{"formula": "6H-ZnSe", "sg": "P63mc", "case": "at 300 K", "xc": "r2SCAN", "lattice thermal conductivity κL in the a direction [W/(m K)]": 16, "κph ∥ b [W/(m K)]": 16, "c-axis phonon thermal conductivity kph [W/(m K)]": 13, "experimental value": "ZnSe (F-43m): thermal conductivity 18 W/(m K) (polycrystal, CVD), thermal conductivity 0.19 W/(cm K) (298 K)"}
{"formula": "CrLaO₆Sb", "sg": "Cc, No. 9", "case": "temp. 600 K", "xc": "r2SCAN+U", "lattice thermal conductivity κL in the a direction [W/(m K)]": 2.7, "κph ∥ b [W/(m K)]": 2.6, "c-axis phonon thermal conductivity kph [W/(m K)]": 2.2}
{"formula": "GaNOSn", "sg": "Pca2₁, No. 29", "case": "temp. 600 K", "xc": "r2SCAN+rVV10", "κL [W/(m K)]": 11, "isotope-pure lattice thermal conductivity (LTC) [W/(m K)]": 11, "lattice thermal conductivity at a grain size of 100 nm [W/(m K)]": 5.1, "lattice heat diffusivity [mm²/s]": 4.5, "CV/V [MJ/(m³ K)]": 2.47, "heat-capacity-weighted mean anharmonic linewidth relative to frequency (%)": 1.4}
{"formula": "MgFeGeO4", "sg": "Imma", "case": "at 600 K", "xc": "r2SCAN+U", "κL [W/(m K)]": 9.4, "isotope-pure lattice thermal conductivity (LTC) [W/(m K)]": 9.5, "lattice thermal conductivity at a grain size of 100 nm [W/(m K)]": 6.4, "lattice heat diffusivity [mm²/s]": 2.6, "CV/V [MJ/(m³ K)]": 3.67, "heat-capacity-weighted mean anharmonic linewidth relative to frequency (%)": 3.0}
{"formula": "Ba₂Bi₂O₂Te₃", "sg": "C2/m, No. 12", "case": "temp. 600 K", "xc": "r2SCAN+rVV10", "κL [W/(m K)]": 0.83, "isotope-pure lattice thermal conductivity (LTC) [W/(m K)]": 0.83, "lattice thermal conductivity at a grain size of 100 nm [W/(m K)]": 0.73, "lattice heat diffusivity [mm²/s]": 0.61, "CV/V [MJ/(m³ K)]": 1.36, "heat-capacity-weighted mean anharmonic linewidth relative to frequency (%)": 4.1}
{"formula": "GeMgO₆Te", "sg": "P-31c, No. 163", "case": "temp. 600 K", "xc": "r2SCAN", "lattice thermal conductivity κL in the a direction [W/(m K)]": 6.8, "κph ∥ b [W/(m K)]": 6.8, "c-axis phonon thermal conductivity kph [W/(m K)]": 3.1}
{"formula": "CrSSe", "sg": "P6₃mc, No. 186", "case": "temp. 300 K", "xc": "r2SCAN+rVV10", "lattice thermal conductivity κL in the a direction [W/(m K)]": 44, "κph ∥ b [W/(m K)]": 44, "c-axis phonon thermal conductivity kph [W/(m K)]": 2.4}
{"formula": "YPS4", "sg": "I41/acd", "case": "at 300 K", "xc": "r2SCAN", "κL [W/(m K)]": 1.6, "isotope-pure lattice thermal conductivity (LTC) [W/(m K)]": 1.6, "lattice thermal conductivity at a grain size of 100 nm [W/(m K)]": 1.1, "lattice heat diffusivity [mm²/s]": 1.1, "CV/V [MJ/(m³ K)]": 1.55, "heat-capacity-weighted mean anharmonic linewidth relative to frequency (%)": 3.2}
{"formula": "Ca₂O₆RuYb", "sg": "P2₁/c, No. 14", "case": "temp. 600 K", "xc": "r2SCAN", "lattice thermal conductivity κL in the a direction [W/(m K)]": 2.1, "κph ∥ b [W/(m K)]": 2.0, "c-axis phonon thermal conductivity kph [W/(m K)]": 2.1}
{"formula": "Ga₂O₈SbTa", "sg": "Cmmm, No. 65", "case": "temp. 600 K", "xc": "r2SCAN", "lattice thermal conductivity κL in the a direction [W/(m K)]": 6.6, "κph ∥ b [W/(m K)]": 4.8, "c-axis phonon thermal conductivity kph [W/(m K)]": 8.3}
{"formula": "4H-BaRuO3", "sg": "P63/mmc", "case": "at 300 K", "xc": "r2SCAN", "κL [W/(m K)]": 3.3, "isotope-pure lattice thermal conductivity (LTC) [W/(m K)]": 3.4, "lattice thermal conductivity at a grain size of 100 nm [W/(m K)]": 2.6, "lattice heat diffusivity [mm²/s]": 1.3, "CV/V [MJ/(m³ K)]": 2.51, "heat-capacity-weighted mean anharmonic linewidth relative to frequency (%)": 1.9}
{"formula": "P₂PtSi₃", "sg": "P1, No. 1", "case": "temp. 600 K", "xc": "r2SCAN", "κL [W/(m K)]": 13, "isotope-pure lattice thermal conductivity (LTC) [W/(m K)]": 13, "lattice thermal conductivity at a grain size of 100 nm [W/(m K)]": 5.3, "lattice heat diffusivity [mm²/s]": 5.5, "CV/V [MJ/(m³ K)]": 2.29, "heat-capacity-weighted mean anharmonic linewidth relative to frequency (%)": 0.84}
{"formula": "In₂S₅Zn₂", "sg": "R3m, No. 160", "case": "temp. 300 K", "xc": "r2SCAN+rVV10", "lattice thermal conductivity κL in the a direction [W/(m K)]": 4.1, "κph ∥ b [W/(m K)]": 4.1, "c-axis phonon thermal conductivity kph [W/(m K)]": 1.9}
{"formula": "BaGeN2", "sg": "Cmce", "case": "at 600 K", "xc": "r2SCAN", "κL [W/(m K)]": 1.9, "isotope-pure lattice thermal conductivity (LTC) [W/(m K)]": 1.9, "lattice thermal conductivity at a grain size of 100 nm [W/(m K)]": 1.7, "lattice heat diffusivity [mm²/s]": 0.81, "CV/V [MJ/(m³ K)]": 2.32, "heat-capacity-weighted mean anharmonic linewidth relative to frequency (%)": 5.1}
{"formula": "ordered Mg₀.₅Cd₀.₅SiP₂", "sg": "I-4, No. 82", "case": "temp. 300 K", "xc": "r2SCAN", "κL [W/(m K)]": 13, "isotope-pure lattice thermal conductivity (LTC) [W/(m K)]": 14, "lattice thermal conductivity at a grain size of 100 nm [W/(m K)]": 5.1, "lattice heat diffusivity [mm²/s]": 8.1, "CV/V [MJ/(m³ K)]": 1.66, "heat-capacity-weighted mean anharmonic linewidth relative to frequency (%)": 0.74}
{"formula": "BaLaAgTe2S", "sg": "Cmcm", "case": "at 300 K", "xc": "r2SCAN+rVV10", "lattice thermal conductivity κL in the a direction [W/(m K)]": 2.3, "κph ∥ b [W/(m K)]": 1.5, "c-axis phonon thermal conductivity kph [W/(m K)]": 2.0}